First-principles data

Crystal	Symmetry	Theory	Cell volume per atom [Å³ per atom]
VAcO₄	I4₁/amd, tetragonal	r²SCAN+U	16